Computed values

We ran r2SCAN+rVV10 on an inhibitor layer of aniline (bound by aniline → C6H6N* + H*, opening a bond of the surface) on amorphous SiO<sub>2</sub> with 4.1 Si-CH<sub>3</sub> groups/nm² (1.45 nm² cell, 0.7 molecules per nm²) (remark: one patch of a glass that a learned potential made; sensitive to the site; the slab may have a lower form; this layer may not form) and found that its mean length of the N-Si bonds to the surface is 1.72 Å, its mean Bader charge of a molecule's largest adsorbed fragment is -0.81 e and its change in the cell's dipole moment from the uninhibited surface (positive if its positive end points outward) is -0.14 e Å.